r2SCAN gives CaLaPd2P2 in P63/mmc a bare plasma frequency ω_pl of 3.76 eV, a v_F,rms of 6.97 ×10⁵ m/s, a bulk resistivity × electron mean free path of 24.9 ×10⁻¹⁶ Ω m², a minimum plasma energy ħω_p of 0.62 eV, an ω_p,max of 4.58 eV and a ρλ along the most favorable axis of 16.7 ×10⁻¹⁶ Ω m².
r2SCAN gives RhPt₂Cu₈ in C2/m a bare plasma frequency ω_pl of 4.15 eV, a v_F,rms of 4.93 ×10⁵ m/s, a bulk resistivity × electron mean free path of 15.6 ×10⁻¹⁶ Ω m², a minimum plasma energy ħω_p of 3.57 eV, an ω_p,max of 4.77 eV and a ρλ along the most favorable axis of 12.2 ×10⁻¹⁶ Ω m².